DFT results

Slack's formula on r2SCAN+rVV10's elastic constants predicts that Ba₃Sn₂ (P4₃2₁2) has a lattice thermal conductivity at 300 K by Slack's formula of 1.4 W/(m K). Slack's formula on r2SCAN's elastic constants predicts that MgOsO4 (Cmmm) has a lattice thermal conductivity at 300 K by Slack's formula of 15.8 W/(m K).